Calculated properties

SrZrSb2O8 (space group Cmmm)
functional: r2SCAN+rVV10
electron effective mass m*: 0.36 mₑ

gamma-PdCl2, two-dimensional (2D) nanosheet, thickness of 4 layers
functional: r2SCAN+rVV10
electron effective mass m*: 0.66 mₑ

KAuCl2 (space group C2/m)
functional: DFT-PBEsol
electron effective mass m*: 0.70 mₑ

Ga2SeS (space group R3m)
functional: rev-vdW-DF2
electron effective mass m*: 0.15 mₑ

Ga2Se3 (space group C2/m), two-dimensional (2D) nanosheet, number of layers: 1
functional: HSE06+D3(BJ)
electron effective mass m*: 0.20 mₑ

BeCu2Br4 (space group I-42m)
functional: DFT-PBEsol
electron effective mass m*: 0.25 mₑ

AgInP2Se6 (space group P-31c), two-dimensional (2D) nanosheet, number of layers: 1
functional: HISS
electron effective mass m*: 0.25 mₑ

MnPdO4 (space group C2/m), two-dimensional (2D) nanosheet, thickness of 2 layers
functional: rVV10
remark: not the ground state
electron effective mass m*: 1.36 mₑ

RbBrF2 (space group R-3m)
functional: DFT-PBEsol
electron effective mass m*: 1.08 mₑ

Li10CuAgO8 (space group C2/m)
functional: DFT (LDA)
electron effective mass m*: 1.20 mₑ

Be2SiCN4 (space group I-4)
functional: hybrid DFT (HSE06)
electron effective mass m*: 0.37 mₑ

Hf2SnSSe5 (space group Cm)
functional: r2SCAN+D3(BJ)
electron effective mass m*: 0.43 mₑ

RbScGaF7 (space group Amm2)
functional: DFT-PBEsol
electron effective mass m*: 0.64 mₑ

Ga5PAs3Sb (space group Imm2)
functional: SCAN+rVV10
electron effective mass m*: 0.04 mₑ

Ga2SeSTe (space group Cc)
functional: SG4
electron effective mass m*: 0.35 mₑ

Ge2O3 (space group R-3), two-dimensional (2D) nanosheet, thickness of 2 layers
functional: DFT (LDA)
electron effective mass m*: 1.57 mₑ

Pb6S2SeTe3 (space group C2/m)
functional: DFT (LDA)
remark: doubtful
electron effective mass m*: 0.13 mₑ

Tl2PdClBr3 (space group Amm2)
functional: mBEEF
electron effective mass m*: 0.78 mₑ

Y2CI2 (space group P-3m1)
functional: r2SCAN+rVV10
electron effective mass m*: 0.47 mₑ

LaYSc2O6 (space group Pmn21)
functional: DFT-PBEsol
electron effective mass m*: 1.77 mₑ

Mo3S2SeTe3 (space group Cm)
functional: DFT (LDA)
electron effective mass m*: 0.60 mₑ

Sb2Ga2O4SeS (space group I4mm)
functional: DFT (r2SCAN)
electron effective mass m*: 0.33 mₑ

Nb3VO10 (space group Pm)
functional: MS1
remark: doubtful
electron effective mass m*: 1.28 mₑ

Cu2SnCl6 (space group R-3), two-dimensional (2D) nanosheet, thickness of 2 layers
functional: vdW-DF-cx
electron effective mass m*: 0.44 mₑ

Ga5NP4 (space group I-4)
functional: TASK
electron effective mass m*: 0.16 mₑ

AgAs2 (space group P21/c)
functional: HISS+SOC
electron effective mass m*: 0.22 mₑ

Ag3Zn6GaB2O12 (space group I222)
functional: DFT (r2SCAN)
electron effective mass m*: 0.26 mₑ

Pb2Sn2HgS5 (space group Cm)
functional: DFT (r2SCAN)
electron effective mass m*: 0.31 mₑ

Ag2WSe4 (space group I-42m), two-dimensional (2D) nanosheet, number of layers: 1
functional: HISS
electron effective mass m*: 1.82 mₑ

Hf2ZrSn2S10 (space group Cm), two-dimensional (2D) nanosheet, number of layers: 1
functional: r2SCAN+D3(BJ)
electron effective mass m*: 0.62 mₑ

HfZr2TiS6O2 (space group C2)
functional: DFT (r2SCAN)
remark: doubtful
electron effective mass m*: 4.17 mₑ

AlVO4 (space group Cmcm)
functional: DFT (r2SCAN)
remark: doubtful
electron effective mass m*: 2.40 mₑ